(100)-oriented orthorhombic Hf0.5Zr0.5O2 on amorphous SiO2, added Cl atom (bonded to 1 Hf at 2.50 Å and 1 Zr at 2.50 Å with an angle of 104°; 0.1 Å into the amorphous SiO2 from the interface) at an O vacancy with added Cl (charge +1; 0.1 Å into the amorphous SiO2 from the interface) in a stack
functional: HSE06
remark: one small model of the interface; the alloy is an ordered stand-in
ground-state IAO charge of Cl: -0.26 e

aqueous acid attack by H3O⁺ on cluster-modeled GeO2 (Ge(OH)3-OGe(OH)3) with hydrolytic Ge-O bond rupture, no further explicit waters, etchant at 1 mol/L, associative path
functional: ωB97M-V/C-PCM//B3LYP-D4
remark: this method missed its lab check; with so few waters the separated reactants lie too high, so the etchant seems too reactive
free energy of the pre-reaction complex with respect to the isolated reactants at 25 °C: -22.1 kJ/mol
ΔG_TS1 referenced to the separate reactants (Ge–O bond making and H transfer, T = 25 °C): 25.4 kJ/mol
Gibbs energy of the addition intermediate at 25 °C measured from the isolated reactants: -16.9 kJ/mol
relative free energy of TS2 at 25 °C (Ge-O cleavage, separated reactants taken as zero): 19.5 kJ/mol
G_rel of the product complex (25 °C, reference: infinitely separated reactants): 15.0 kJ/mol

gas-phase dissociative ionization e⁻ + BMe3(PMe3) → BMe3⁺ + PMe3 + 2 e⁻
functional: PBE0-D3(BJ)//ωB97X-D3(BJ)
remark: not checked against measurements
thermodynamic threshold (T = 0 K): 10.44 eV

the reaction RuOF4* + H* → RuOF3* + HF* on Ru(0001) precovered with 11.8 H per nm², 1.02 nm² cell
functional: rev-vdW-DF2
remark: the barrier may be too low, as DFT didn't follow the whole path; DFT didn't follow the whole path
Ru-F bond length in the transition state (breaking bond): 2.14 Å
transition-state F–H distance for the bond being formed: 1.39 Å
imaginary frequency of the transition state (magnitude, rigid slab): 985 cm^-1
Bader charge on the adsorbate in the transition state (net): -1.42 e
zero-point energy contribution to the forward activation barrier: -0.11 eV

amorphous HfO2 with 6.7 OH per nm², surface O atom (bonded to 2 Hf, and to Si of the adsorbate; 1.3 Å below the adsorbate-free surface's top heavy atom) beside reacted SiH2 (turned into H3OSi (with OH from the slab, on O)), coverage 0.84 per nm²
functional: PBEsol ΔSCF on r2SCAN+rVV10 geometries
remark: its lab check passed, but had no case like this; one small patch, and a learned potential made the glass; other products may be lower
O 1s binding energy (referenced to the vacuum level of the adsorbate-free surface, calibrated to one measured line): 535.90 eV
O 1s relative binding energy (substrate line set to zero): 1.39 eV

hydrogen-terminated germanium (110) with one Ge-H bond per top-layer atom, etch step (*Ge)(*GeH)2Ge• + CH3Cl(g) → (*Ge)(*GeH)2GeCl + CH3(g) (the dangling bond taking Cl from CH3Cl), 1.36 nm² cell
functional: HSE06-D3(BJ)//r2SCAN+rVV10
remark: not checked against measurements
reactant adsorption energy (negative if bound): -0.26 eV
E(separated products) − E(separated reactants): -0.07 eV
E(adsorbed products) − E(separated reactants): -0.22 eV
desorption energy E_des of the volatile product: 0.15 eV

Pd in place of one Si atom 2.1 Å below the Ru/Si-terminated CsCl-type RuSi(110) surface
functional: rev-vdW-DF2
vertical position of Pd above the clean surface's outermost atoms: -2.10 Å
displacement Δr of Pd from its nominal lattice site: 0.00 Å
Pd–Ru NN distance: 2.54 Å
Pd–Si NN distance: 2.89 Å
Bader net atomic charge Q(Pd): -0.20 e
maximum displacement of the host atoms: 0.12 Å

Mg at the Σ11 (332)[1-10] symmetric tilt grain boundary in fcc Cu, one solute atom per 1.20 nm²
functional: PBEsol
remark: the same calculation in r2SCAN missed its lab check
energy change on moving the solute from a substitutional site in bulk Cu to the most stable segregation site: -0.51 eV